According to r2SCAN meta-GGA, orthorhombic SrAu$_5$Sb$_2$ in Immm has an average Bader volume of Sr of 19.9 Å^3, an average Bader volume of Au of 23.4 Å^3 and an average Bader volume of Sb of 23.8 Å^3.
At the r2SCAN shifted to the HSE06 gap level, SmBiW2O9 in Pnma shows a refractive index n$_a$ at 589 nm of 2.16, a n (E ∥ b, λ = 589 nm) of 2.26 and a c-axis refractive index at 589 nm of 2.17.
At the r2SCAN+rVV10 level, SrYbCd2Bi4 in I4mm shows a Bi 6s-band center vs. E$_F$ (occupied states) of -11.02 eV, a number of electrons in occupied 6p states per Bi atom of 3.8 and a Bi 6p-band center vs. E$_F$ (occupied states) of -2.54 eV.
At the r2SCAN meta-GGA level, Zr4CN3 in Pm-3m shows a B$_0$ of 256 GPa.
At the r2SCAN meta-GGA level, rhombohedral Mg$_2$Pt$_3$Ge in R-3m shows a perceptual lightness L* of 83, an a* of -4, a yellowness (b*) of 4 and a chroma in the CIE L*a*b* colour space of 6.
According to r2SCAN meta-GGA, rhombohedral Pr$_3$Pt$_2$ in R-3 has a ρ × λ (worst axis) of 27.4 ×10⁻¹⁶ Ω m².
At the r2SCAN meta-GGA level, orthorhombic Ca$_6$Zn$_5$In in Cmmm shows an EFG V$_{zz}$ (In) of -1.87 ×10²¹ V/m², an asymmetry parameter η of the In EFG tensor of 0.31, an In quadrupolar coupling constant C$_Q$ (absolute value) of 34.9 MHz and a highest ν$_{NQR}$(In) of 5.77 MHz.
At the r2SCAN+U shifted to the HSE06 gap level, monoclinic AgFe$_2$F$_8$ in C2/m shows a static refractive index n(0) of 1.73, an ε$_∞$ of 2.99, a n(589 nm) of 1.80, a long-wavelength refractive-index anisotropy of 0.222, a refractive-index anisotropy at 589 nm of 0.282 and a ν$_d$ of 11.
At the r2SCAN meta-GGA level, tetragonal GdAgS$_2$ in P4$_1$2$_1$2 shows a calculated energy gap of 1.96 eV.
At the r2SCAN+rVV10 level, monoclinic Rb$_2$SnS$_3$ in C2/m shows a centroid of the occupied S 3p PDOS (E$_{VBM}$ = 0) of -1.14 eV.
At the r2SCAN meta-GGA level, orthorhombic Y$_2$ZnSi$_3$ in Imm2 shows a B$_0$ of 95 GPa.
According to r2SCAN meta-GGA, tetragonal Ba$_2$PdCu$_3$Sb$_4$ in P-4m2 has a dip position in the reflection spectrum of 610 nm and a reflectivity at the bottom of the spectral dip of 33 %.
At the r2SCAN+U level, hexagonal RaSrMn$_2$O$_6$ in P6$_3$/mmc shows an energy above the ground-state hull of 31 meV atom⁻¹, a volumetric mass density of 6.86 g/cm3 and an energy of formation including the spin-orbit interaction of -2.487 eV/atom.
At the r2SCAN meta-GGA level, tetragonal MnPd$_6$Ge in P4/mmm shows an average Bader volume of Mn of 10.9 Å^3, an average Bader volume of Pd of 15.7 Å^3 and an average Bader volume of Ge of 13.4 Å^3.
According to r2SCAN meta-GGA, orthorhombic BaAg$_2$S$_2$ in Pnma has an Ag–S nearest-neighbor distance of 2.54 Å and a Ba–S nearest-neighbor distance of 3.21 Å.
According to r2SCAN+U, K2CoWO2(PO4)2 in P41212, No. 92 has an average electron effective mass of 16.00 m₀.
According to r2SCAN shifted to the HSE06 gap, Y2Si2O7 in P21/m has an absorption threshold for vertical transitions at α = 1 μm⁻¹ of 6.89 eV, a calculated E$_{onset}$ − E$_g$ of 0.50 eV, an absorption threshold for vertical transitions at α = 10 μm⁻¹ of 7.47 eV, a direct-transition absorption coefficient α(589 nm) of 0.00 per μm and a theoretical maximum power conversion efficiency of a 0.5 μm thick solar cell from direct absorption of 0.0 %.
According to r2SCAN meta-GGA, Ba2MnNpS6 in C2/m has a m*$_{DOS}$ (electrons) of 1.4 m₀, a 300 K effective density of conduction-band states N$_C$ of 4.1e+19 cm^-3, a spacing of the two lowest conduction bands in the spin channel of the CBM of 0.73 eV, an absolute energy difference between the majority- and minority-spin conduction band edges of 1.12 eV, a m$_h$* of 0.48 m₀ and a hole DOS mass m$_{dh}$ of 0.71 m₀.
According to r2SCAN meta-GGA, ZrIr2Pd in P4/mmm has a plasma frequency of 5.60 eV, a Fermi-surface rms average of v$_F$ of 5.58 ×10⁵ m/s, a ρ$_0$ × λ of 9.26 ×10⁻¹⁶ Ω m², a lowest plasma frequency ω$_p$ of 4.99 eV, a maximum plasma energy ħω_p of 5.88 eV and a ρλ product along the best axis of 8.51 ×10⁻¹⁶ Ω m².
According to r2SCAN meta-GGA, tetragonal Hf$_3$Ru$_2$Zn in P4/mmm has a 11 component of the elastic stiffness tensor in Voigt notation of 333 GPa, a 12 component of the elastic stiffness tensor in Voigt notation of 100 GPa, a 13 component of the elastic stiffness tensor in Voigt notation of 115 GPa, a 33 component of the elastic stiffness tensor in Voigt notation of 251 GPa, a 44 component of the elastic stiffness tensor in Voigt notation of 89.0 GPa and a 66 component of the elastic stiffness tensor in Voigt notation of 89.0 GPa.
At the r2SCAN+rVV10 level, trigonal NaLaCdCl$_6$ in P-31c shows a centroid of the occupied Cl 3p PDOS (E$_{VBM}$ = 0) of -1.03 eV.
According to r2SCAN+rVV10, rhombohedral C$_{12}$H$_{36}$I$_4$O$_6$S$_6$Zn in R-3 has a cell volume per atom of 11.5 Å^3/atom.
At the r2SCAN meta-GGA level, hexagonal Zr$_5$PdBi$_3$ in P6$_3$/mcm shows an average Zr Bader charge of 1.14 e, an average Pd Bader charge of -1.42 e and an average Bi Bader charge of -1.43 e.
According to r2SCAN meta-GGA, RbCuInF6 in Imma has a cell volume per atom of 16.9 Å^3/atom.
According to r2SCAN meta-GGA, monoclinic Hf$_2$IrCu in P2$_1$/m has a number of electrons in occupied 5d states per Hf atom of 3.1, a Hf 5d-band center vs. E$_F$ (occupied states) of -2.66 eV, a number of electrons in occupied 5d states per Ir atom of 8.0, an Ir 5d-band center vs. E$_F$ (occupied states) of -3.39 eV, a number of electrons in occupied 3d states per Cu atom of 9.6 and a Cu 3d-band center vs. E$_F$ (occupied states) of -3.66 eV.
According to HSE06 hybrid DFT, trigonal KTl$_3$Mo$_2$O$_8$ in P-3m1 has a calculated direct gap E$_g$^dir of 4.59 eV, a calculated E$_g$^SOC of 4.13 eV and a calculated SOC-corrected minimum direct gap of 4.38 eV.
At the HSE06 hybrid DFT level, orthorhombic AuGeTe in Pmn2$_1$ shows a calculated energy gap of 0.00 eV.
According to r2SCAN+rVV10 shifted to the HSE06 gap, C14H28N2O4 in P-1 has a static refractive index n(0) of 1.67, an ε$_∞$ of 2.78, a n(589 nm) of 1.71, a long-wavelength refractive-index anisotropy of 0.329, a refractive-index anisotropy at 589 nm of 0.416 and a ν$_d$ of 17.
At the r2SCAN meta-GGA level, tetragonal Zr$_2$Pd$_9$Bi in P4/mmm shows a plasma frequency of 2.38 eV, a Fermi-surface rms average of v$_F$ of 3.38 ×10⁵ m/s, a ρ$_0$ × λ of 32.0 ×10⁻¹⁶ Ω m², a lowest plasma frequency ω$_p$ of 1.58 eV, a maximum plasma energy ħω_p of 2.69 eV and a ρλ product along the best axis of 25.3 ×10⁻¹⁶ Ω m².
According to r2SCAN meta-GGA, rhombohedral Ca$_3$Mg$_7$Al$_2$ in R-3m has a number of electrons in occupied 3p states per Al atom of 3.2 and an Al 3p-band center vs. E$_F$ (occupied states) of -2.23 eV.
At the r2SCAN meta-GGA level, orthorhombic Sc$_6$Zn$_5$Ga in Cmmm shows a free-carrier plasma energy without interband screening of 3.78 eV, a lowest principal unscreened plasma frequency of 3.61 eV, a position of the lowest plasmon resonance of 13.54 eV, a solar absorptance α$_s$ (opaque) of 48 %, a VLT (10 nm film) of 27 % and a spectral width of the indefinite-permittivity range of 0.00 eV.
At the r2SCAN+U shifted to the HSE06 gap level, Li2Fe(SO4)2 in P21/c shows an absorption threshold for vertical transitions at α = 1 μm⁻¹ of 5.75 eV, a calculated E$_{onset}$ − E$_g$ of 1.54 eV, an absorption threshold for vertical transitions at α = 10 μm⁻¹ of 6.40 eV, a direct-transition absorption coefficient α(589 nm) of 0.00 per μm and a theoretical maximum power conversion efficiency of a 0.5 μm thick solar cell from direct absorption of 0.0 %.